* Mn2Li14Se9 (#147): r2SCAN hole mass (in the ab plane) 4.2 m_e, hole mass (along c) 1.2 m_e